DFT results

| Formula | System | Method | Remark | Energy of mixing from SnPtTeSSe2 and SnZrTeSSe2 as such sheets [meV/atom] |
|---|---|---|---|---|
| Sn2ZrPtTe2S2Se4 | sheet | DFT-PBE | doubtful: it includes the strain energy of another functional's geometry | 26.50 |